LAK on r2SCAN geometries gives AlSb (F-43m) with Se on 6.25% of the Sb sites (1.1×10²¹ cm⁻³) (periodic array of neutral dopants, at the undoped r2SCAN+rVV10 lattice, no spin-orbit coupling) (remark: the same calculation in HSE06 missed its lab check) a calculated doping-induced band gap change between the host-like band edges of -0.025 eV. HSE06 on r2SCAN geometries predicts that heavily zinc-doped BAs (F-43m, 1.1×10²¹ dopant atoms/cm³ on 3.12% of the boron sites) (without spin-orbit coupling, periodic arrangement of neutral dopant atoms, undoped bulk r2SCAN cell dimensions) (remark: this method missed its lab check) has a calculated doping-induced band gap change between the host-like band edges of -0.204 eV. LAK on r2SCAN geometries gives GaAlAs2:C (P-4m2, [C] = 6.8×10²⁰ cm⁻³, 3.12% of As sites) (periodically doped ordered alloy, neutral impurities, r2SCAN cell parameters from before doping, excluding SOC) (remark: the same calculation in HSE06 missed its lab check) a calculated doping-induced band gap change between the host-like band edges of -0.041 eV. r²SCAN predicts that cubic BN (F-43m) with C on 1.56% of the B sites (1.3×10²¹ cm⁻³) (periodic array of neutral dopants, at the undoped r2SCAN lattice, site symmetry 3m, no spin-orbit coupling) (remark: not checked against measurements; other states lie between the host-like edges) has a calculated doping-induced band gap change between the host-like band edges of -0.047 eV.